DFT results

Compound & Space group & Method & Bulk modulus B$_0$ [GPa] & experiment \\
\hline
hexagonal ordered TiSb$_{0.5}$P$_{0.5}$ & #194 & r2SCAN & 121 & - \\
orthorhombic Ba$_2$GeSe & #63 & r2SCAN & 33 & - \\
tetragonal ordered MgSn$_{0.5}$Ge$_{0.5}$P$_2$ & #82 & r²SCAN+rVV10 & 68 & - \\
Ta4CN3 & Pm-3m & r2SCAN & 351 & - \\
shandite-type Ni3Sn2S2 & R-3m & r²SCAN+rVV10 & 89 & - \\
irarsite (IrAsS) & P213 & r²SCAN+rVV10 & 188 & - \\
orthorhombic MoNb$_2$Hf & #71 & r2SCAN & 167 & - \\
trigonal CrScCl$_6$ & #163 & r²SCAN+U+rVV10 & 19 & - \\
Na3Ga3Te2O12 & Ia-3d & r2SCAN & 114 & - \\
rock-salt PbSe & - & r²SCAN+rVV10 & 55 & bulk modulus = 47.7 GPa (cubic, from single-crystal elastic constants) \\
orthorhombic WHoC$_2$ & #62 & r2SCAN & 222 & - \\
triclinic ordered GeTe$_{0.25}$S$_{0.75}$ & #2 & r²SCAN+rVV10 & 27 & - \\
rutile GeO$_2$ & #136 & r²SCAN+U & 252 & bulk modulus = 259 GPa (tetragonal) \\
orthorhombic Mg$_4$Sr$_3$Ge$_4$ & #71 & r²SCAN+rVV10 & 50 & - \\
orthorhombic WTa & #65 & r2SCAN & 256 & - \\
monoclinic ZrSc$_3$N$_3$ & #12 & r2SCAN & 165 & - \\
SrLaTe2 & R-3m & r²SCAN+rVV10 & 47 & - \\
cubic InPtY$_4$ & #216 & r2SCAN & 66 & - \\
orthorhombic Co$_6$FeTi$_5$ & #71 & r2SCAN & 167 & - \\
monoclinic Fe$_5$Ti$_3$P$_4$ & #6 & r2SCAN & 171 & - \\
spinel Fe$_2$GeO$_4$ & - & r²SCAN+U & 186 & bulk modulus = 196 GPa \\
orthorhombic GaZrHf$_2$C & #63 & r2SCAN & 151 & - \\
Pb2As3O6Br & P21/m & r²SCAN+rVV10 & 33 & - \\
hexagonal ordered In$_{0.25}$Ga$_{0.75}$Se & #186 & r²SCAN+rVV10 & 31 & - \\